ReMo$_2$S$_5$Te (space group Cm), antimony-on-tellurium substitution (SbTe), sublattice concentration 1/4 by rev-vdW-DF2 → electronic DOS in a window of about ±0.4 eV centered on the Fermi energy 0.287 states/eV per atom
CuPd$_2$Pt$_6$ (space group P$\bar{6}$m2), gallium-on-platinum substitution (GaPt) (next to 3 Cu and 9 Pt), Ga doping level: 4.17% by PBEsol (remark: doubtful) → electronic DOS in a window of about ±0.4 eV centered on the Fermi energy 1.252 states/eV per atom
Ag$_3$AuSc$_2$ (space group P4mm) by LDA → electronic DOS in a window of about ±0.4 eV centered on the Fermi energy 0.415 states/eV per atom
AlB2-type YB2 (space group P6/mmm), Pd substituting for Y, 1 in 18 by r2SCAN → electronic DOS in a window of about ±0.4 eV centered on the Fermi energy 0.283 states/eV per atom